First-principles data

[r²SCAN+U] BiCrGeO₅ (space group P1̄): absolute value of the nuclear quadrupole coupling constant of germanium = 22.6 MHz, highest nuclear quadrupole resonance frequency of germanium = 3.73 MHz
[DFT (r2SCAN)] barentsite (Na₇Al(CO₃)₂(HCO₃)₂F₄): absolute value of the nuclear quadrupole coupling constant of hydrogen = 0.129 MHz, highest nuclear quadrupole resonance frequency of hydrogen = 0.104 MHz
[r²SCAN+rVV10] SrCaMgSbAs (space group Cmc2₁): absolute value of the nuclear quadrupole coupling constant of calcium = 1.56 MHz, highest nuclear quadrupole resonance frequency of calcium = 0.323 MHz, EFG tensor eigenvalue V_zz for Mg = 0.89 ×10²¹ V/m², electric field gradient asymmetry η at the magnesium nucleus = 0.33, absolute value of the nuclear quadrupole coupling constant of magnesium = 4.29 MHz, highest nuclear quadrupole resonance frequency of magnesium = 1.26 MHz
[DFT (r2SCAN)] La3Al5O12 (space group Ia-3d): absolute value of the nuclear quadrupole coupling constant of oxygen = 2.57 MHz, highest nuclear quadrupole resonance frequency of oxygen = 0.718 MHz